Simulation summary

According to r2SCAN+rVV10, orthorhombic CsGdCdSe$_3$ [Cmcm] has a density of states effective mass for electrons of 21 mₑ, an effective density of states for electrons at T = 300 K of 2.4e+21 cm⁻³, a gap to the next-higher conduction band in the same spin channel of 0.00 eV, a valence-band hole effective mass of 0.94 mₑ, a density of states effective mass of holes of 1.4 mₑ and a 300 K effective density of valence-band states N$_V$ of 3.9e+19 cm⁻³.